DFT results

Calculations on the O vacancy (VO) in monoclinic zirconium dioxide (P2₁/c) (on the O site with 3 Zr neighbours at a mean 2.09 Å, net spin 0 μB at charge +2 and 1 μB at charge +1) with HSE06 hybrid DFT (remark: such values missed their lab check) yield a reorganisation energy λ for q = +2, starting at the q = +1 equilibrium geometry of 1.15 eV, a mean number of phonons emitted (Huang–Rhys factor) on relaxing in charge state +2 from the charge +1 geometry of 30, an effective vibrational energy ħΩ of the charge +2 state along the +2/+1 configuration coordinate of 33 meV, a reorganisation energy λ for q = +1, starting at the q = +2 equilibrium geometry of 1.10 eV, a mean number of phonons emitted (Huang–Rhys factor) on relaxing in charge state +1 from the charge +2 geometry of 28 and an effective vibrational energy ħΩ of the charge +1 state along the +2/+1 configuration coordinate of 33 meV.

Calculations on an R-type H-MoTe₂ homobilayer with AbA BcB registry (under a vertical pressure of 2 GPa, sites lettered from the bottom, anions in capitals) with optB86b-vdW (remark: not checked against measurements) yield a valence band maximum with respect to the top-surface vacuum level of -4.843 eV and an E_CBM − E_vac (top side) of -4.047 eV.